Simulation summary

| Compound | Space group | System | Theory | Remark | Result |
|---|---|---|---|---|---|
| wurtzite GaN with Zn on 4.17% of the cation sites and Zr on 4.17% of the cation sites | - | stress-free, one quasi-random Ga44Zn2Zr2N48 cell | GGA-PBEsol | not checked against measurements | vL along c at constant D 7.67 km/s |
| bixbyite In2O3 | Ia-3 | Sr on In's site, on the 8a site with 6 O neighbours at a mean 2.18 Å | r²SCAN | this charge state isn't settled | local magnetic moment on the Sr atom in charge state +2, within its PAW sphere 0.00 μ_B |
| SiF₃/NiSi(010) (Ni/Si-terminated, axis convention b < a < c) | - | - | rev-vdW-DF2 | - | net Bader charge of the adsorbate -0.35 e; Δφ on adsorption at 1.16 nm² per adsorbate 0.44 eV; highest harmonic wavenumber of the adsorbate 891 1/cm |
| nitrided SiO2 on Si(001) | - | Si atom (bonded to 1 H at 1.46 Å and 3 O at 1.63 Å; 5.8 Å into the amorphous SiO2 from the interface) in a stack | r2SCAN ΔSCF on HSE06 geometries | atoms' shifts narrowly missed their lab check; one small model of the interface; the frozen core made Si's shifts 12% too large in test molecules; includes this model's interface dipole | Si 2p core-level shift with respect to the mean binding energy in the silicon interior 3.57 eV |
| SeCl₂⁻ + O dissociation channel of electron attachment to an isolated SeOCl₂ molecule | - | - | PBE0-D3(BJ)//ωB97X-D3(BJ) | not checked against measurements | thermochemical threshold Eth(0 K) 1.18 eV |
| As substituting for Si at the Σ7 (321)[-111] symmetric tilt grain boundary in diamond-cubic Si | - | charge number +1, interfacial solute concentration of one atom per 1.66 nm^2 | r²SCAN | not checked against measurements; no finite-size charge correction | segregation energy at the preferred site with respect to the substitutional position in bulk Si (negative = exothermic) -0.31 eV |
| CCHCH(O)CHCC* + O* -> CCHCH(O)CCC* + OH* on Ru (10-11) | - | - | rev-vdW-DF2 | this method missed its lab check; the barrier may be too low, as DFT didn't follow the whole path | ΔE‡ from the separately adsorbed reactants 1.76 eV |
| bare TiN(100) | - | surface Ti atom (bonded to 5 N, and to N of the adsorbate; 0.1 Å below the adsorbate-free surface's top heavy atom) beside intact adsorbed BuNH2, coverage 0.86 per nm² | r2SCAN ΔSCF on r2SCAN+rVV10 geometries | its lab check passed, but had no case like this; its calibration, in a metal, may not carry over | Ti 2p3/2 core-electron binding energy (CEBE) from EF on a scale anchored to one measured line 454.88 eV |
| Co (0001), bare | - | reaction [C2H5O]* + Ru(EtCp)2 → EtCp* + [C2H5O]Ru(EtCp) (Ru(EtCp)2 = bis(ethylcyclopentadienyl)ruthenium) at a full inhibitor layer of ethanol (bound by EtOH → C2H5O* + ½ H2; 5.4 per nm²), less one molecule per cell,, surface cell area 1.47 nm², p = 10 Pa | transition-state theory on r2SCAN+rVV10 | not checked against measurements; a lower path may exist; from a constrained structure, not a true saddle; the reference layer relaxed to a lower form; with estimated vibrations | log10 of the pre-exponential factor for the reaction from the adsorbed state in s⁻¹ at 250 °C 13.1; log k (base 10, k in s⁻¹) for the surface reaction from the adsorbed state at 250 °C -23.6 |
| 2×1-reconstructed clean Si(001) | - | reaction AsH2C(CH3)3(g) → AsHC(CH3)3* + H* (dissociative adsorption) at the two atoms of one dimer (bare Ge and bare Ge), lateral cell area of 2.36 nm² | r2SCAN+rVV10 | - | length of the newly formed As-Ge bond in the product 2.44 Å; length of the newly formed H-Ge bond in the product 1.54 Å |
| the gas-phase dissociative ionization e⁻ + C2F3Cl → CF2CCl + F⁺ + 2 e⁻ | - | parent molecule: chlorotrifluoroethylene | ωB97M-V//ωB97X-D3(BJ) | - | thermochemical threshold Eth(0 K) 22.54 eV |
| baddeleyite-type (P21/c) HfO₂ with 1.56% of O sites left empty and no charge compensation of the vacancies | - | clamping: polar-phase (001) plane at -2% biaxial strain, orientation: lowest in energy for this phase, cell: Hf₃₂O₆₃ | DFT-LDA | not checked against measurements | calculated band gap (counting any defect levels) 1.43 eV |
| t-ZrO₂ (110) slab in vacuum (P42/nmc, 6 cation layers) | - | 2×1 slab supercell, both faces clean, symmetry constraints on, (hkl) in the 3.6 × 3.6 × 5.2 Å setting | LDA on r2SCAN+rVV10 geometries | not checked against measurements | E(parent bulk) − E(monoclinic P21/c bulk) 54.7 meV per cation |
| sinoite (N₂OSi₂) | - | N vacancy paired with F at the O position, charge -1, spin 1/2, about C1 symmetry, nucleus: Si with 1 O at 1.66 Å, 2 N at 1.78 to 1.81 Å and 1 Si at 2.52 Å, 3.01 Å from the atom with the most spin | PBEsol on HSE06 geometries | the isotropic part lacks core polarization | isotropic part of the ²⁹Si hyperfine tensor -9.60 MHz; axial component b of the ²⁹Si hyperfine tensor (A∥ = a + 2b) -9.33 MHz |
| hydroxylated monoclinic HfO2(-111), with 2.3 terminal OH and 2.3 bridging OH per nm² | - | reaction HfCl4 → HfCl3* + Cl*, 1.31 nm² cell, gas at 10 Pa | transition-state theory on r2SCAN+rVV10 | this method missed its lab check on sticking probabilities; a higher saddle may lie on the way; other bonds change too | log10 of the pre-exponential factor for the reaction from the adsorbed state in s⁻¹ at 250 °C 12.4; log k (base 10, k in s⁻¹) for the surface reaction from the adsorbed state at 250 °C 8.8 |
| (101)-oriented α-cristobalite SiO₂ with a single-silanol surface concentration of 4.9 × 10¹⁴ cm⁻² | - | O atom (in C4H12NO3Si; bonded to 2 O) of the adsorbed product of the step O-SiMe2(NMe2)* + O3 → O-SiMe2(NMeCH2-OOOH)* (earlier: SiMe2(NMe2)2 binds at O-H and loses NMe2 as HNMe2), adsorption density 0.61 nm⁻² | PBEsol ΔSCF on r2SCAN+rVV10 geometries | not checked against measurements; the product may have lower forms; less sure, as electrons probably drifted into a level that the hole pulls down | core-level O 1s binding-energy shift (relative to O bonded to 2 O in gaseous O3) -6.38 eV |
| gaseous CF⁻ | - | triplet, anion of: carbon monofluoride | PBE0-D3(BJ)//ωB97X-D3(BJ) | the singlet is spin-contaminated, so the true gap is probably about twice this | singlet–triplet electronic energy gap (ES − ET) 0.33 eV |
| unsupported 6-cation-layer slab model of the brookite TiO₂ (001) surface | - | 5 adsorbed HF per face per 50 Å² surface unit cell, indices based on a 9.2 × 5.4 × 5.1 Å unit cell | one-shot HSE06 on r2SCAN+rVV10 orbitals and geometries | this method missed its lab check; some molecules are loosely bound and turn easily; sensitive to the arrangement of H; the k-mesh can miss a band edge | ionization energy from the bulk VBM averaged over both surfaces 8.39 eV |
| isolated neutral O–Nb atom pair | - | lowest state found, referenced to the free atoms | scalar-relativistic Hartree-Fock | not checked against measurements | interaction energy ΔE_int at 0.45 Å 915.4 eV; interaction energy ΔE_int at 0.5 Å 682.3 eV; interaction energy ΔE_int at 0.6 Å 390.0 eV; interaction energy ΔE_int at 0.7 Å 220.0 eV; interaction energy ΔE_int at 0.8 Å 122.0 eV; interaction energy ΔE_int at 0.9 Å 67.62 eV |
| wurtzite GaN | P63mc | interstitial H, charge +1, no free-carrier scattering, 1e20 defects/cm³, averaged over directions | HSE06 (partly with r2SCAN force constants) + T-matrix and Boltzmann transport | the same calculation in r2SCAN missed its lab check on dopants that give free carriers; the defect's scattering is probably a little low; rough, as an atom is too loosely held to be harmonic | lattice thermal conductivity κL at room temperature with the defect modeled as a massless force-constant perturbation 101 W/(m·K) |
| wurtzite-structure AlN with 8.33% of its cation sites occupied by Gd | - | (0001) film, biaxial strain ε = -3%, one quasi-random cation arrangement in an Al₄₄Gd₄N₄₈ cell | DFT-LDA | not checked against measurements | basal-plane static dielectric constant at fixed strain 8.63; static dielectric constant along c at fixed strain 10.10 |
| gas-phase reaction TaF4(NiPr2) → TaF4(NHiPr) + propene | - | - | transition-state theory on CCSD(T)//PBE0-D3(BJ) | not checked against measurements | log10 k_uni (s⁻¹) in the high-pressure limit at 200 °C -13.9; log10 k_uni (s⁻¹) in the high-pressure limit at 300 °C -9.0; log10 k_uni (s⁻¹) in the high-pressure limit at 400 °C -5.6 |
| amorphous SiBCN containing 8 atomic percent hydrogen (modeled as Si₂₈B₂₄N₅₄C₈H₁₀) | - | reaction B-C + H2 → B-H + H-C of one molecule with one B-C bond, one site chosen for a low TS energy: bond length 1.64 Å, B under attack bound to 1 N and 2 C, departing C bound to 2 B and 2 Si at 91°, 117° and 121° from the bond | r2SCAN on r2SCAN+rVV10 geometries | barely checked against measurements; the glass is a bond-switching model; other bonds change too; this glass's gap and easiest reactions may be those of defects; probably about 0.2 eV too low, to judge by coupled cluster on molecules | ETS (vs. free gas + empty glass) 0.71 eV; activation energy relative to the molecule's lowest-energy state next to the bond 0.77 eV |
| W | Im-3m | suspended (110)-oriented film, 0.67 nm in thickness,, 3 atomic layers thick, top surface covered by an ordered nitrogen overlayer at 7 atoms nm⁻² | r²SCAN | - | separation of atomic planes 1 and 2 from the top after relaxation 2.244 Å; separation of atomic planes 2 and 3 from the top after relaxation 2.167 Å |
| gaseous GaMe2Br⁻ | - | doublet, anion of: bromodimethylgallium | ωB97X-D3(BJ) | - | distance from central Ga to ligand C 2.023 Å; Ga-Br internuclear distance 2.487 Å; θ(Br–Ga–C) 104 degrees; carbon–gallium–carbon angle 114 degrees |
| Sn(SiH₃)⁻ + H dissociation channel of electron attachment to an isolated SnH(SiH₃) molecule | - | - | CCSD(T)//ωB97X-D3(BJ) | not checked against measurements | thermochemical threshold Eth(0 K) 0.98 eV |
| amorphous mixed oxide of indium, gallium and zinc in the atomic proportions 3:1:2 | - | O atom (bonded to 2 In and 1 Ga; 2.82 Å from the defect) at an O vacancy holding two H (charge +2; as one H on metal and a hydroxyl; the missing O was bonded to 4 In; nearest metals In at 2.0 Å, In at 2.2 Å, In at 2.3 Å, In at 2.5 Å and Ga at 3.5 Å) | r²SCAN | not checked against measurements; a learned potential made the glass; includes a lasting rearrangement of the glass; without the cell's charged background, about 0.2 eV higher per unit of positive charge; with the core hole its sign may differ | O 1s XPS binding energy shift (initial-state approximation) referenced to the mean of all O sites in the defect-free film 0.70 eV; initial-state O 1s core-level shift (CLS) from the same atom's binding energy in the pristine structure 0.24 eV |
| intermediate in the gas-phase protonolysis reaction Rh(CH₂CHCH₂)(CO)₂ + HI → RhI(CO)₂ + CH₃CHCH₂ | - | 2S+1 = 1, sole reacting bonds present: Rh–C (reactant side), Rh–I (product side) | PW6B95-D3(BJ)//ωB97X-D3(BJ) | not checked against measurements | enthalpy relative to the separated reactants at 298 K -25.4 kJ mol⁻¹ |
| amorphous mixed oxide of indium, gallium and zinc in the atomic proportions 5:1:3 | - | O atom (bonded to 1 In, 1 Ga and 1 Zn; 3.04 Å from the defect) at interstitial H (charge +1; as a hydroxyl; nearest metals In at 2.5 Å, In at 2.6 Å, In at 2.7 Å, In at 2.7 Å and In at 3.0 Å) | LAK on r2SCAN geometries | such values missed their lab check; a learned potential made the glass; the sign means little, as η is near 1 | C_Q (e²qQ/h) of ¹⁷O 3.18 MHz |
| adsorbed cyclo[CH₂CH₂CH₂CH₂CH₂CH₂] on the Al-terminated Al₃Ti(110) surface | - | - | detailed balance with unit sticking on optB88-vdW//rev-vdW-DF2 | the same calculation in rev-vdW-DF2 missed its lab check on binding energies | log10(k_des/s⁻¹) at 200 °C 10.3; log10(k_des/s⁻¹) at 300 °C 11.0; log10(k_des/s⁻¹) at 400 °C 11.5 |
| isolated neutral Rh–Hf atom pair | - | energy: CM frame, scattering: classical, potential: repulsive part, state: lowest found | scalar-relativistic PBE0 | not checked against measurements | momentum-transfer cross section at 100 eV 4.66 Å²; momentum-transfer cross section at 300 eV 3.18 Å²; momentum-transfer cross section at 1000 eV 1.91 Å²; momentum-transfer cross section at 3000 eV 1.08 Å² |
| gaseous C6F14 | - | name: perfluorohexane | ωB97M-V//ωB97X-D3(BJ) | - | C(2p) component of the excess-electron orbital of the anion at a strongly stretched geometry 51 %; F(2p) component of the excess-electron orbital of the anion at a strongly stretched geometry 38 %; share of the extra electron's orbital in the much stretched anion that lies outside the free atoms' occupied shells 5 %; root-mean-square radius of the extra electron's orbital in the much stretched anion 1.6 Å |